- Fe₂NpGe₂ [C2/m, No. 12]: r2SCAN meta-GGA bulk modulus 101 GPa
- Al₄GaAg₃La₂ [P-4m2, No. 115]: r2SCAN meta-GGA bulk modulus 82 GPa
- HfNi₂GeO₆ [R3, No. 146]: r2SCAN+U bulk modulus 216 GPa
- Mg₅Sb [Cmmm, No. 65]: r2SCAN meta-GGA bulk modulus 44 GPa
- SrLaNi2As2 [P-3m1]: r2SCAN meta-GGA bulk modulus 86 GPa
- MgF₂ [Imma, No. 74]: r2SCAN meta-GGA bulk modulus 54 GPa [experiment: MgF2 (P42/mnm): bulk modulus = 99.1 GPa]
- BaAuGa2Sn [I4mm]: r2SCAN meta-GGA bulk modulus 58 GPa
- Pd₄Sr₄O₁₁ [Pm, No. 6]: r2SCAN meta-GGA bulk modulus 135 GPa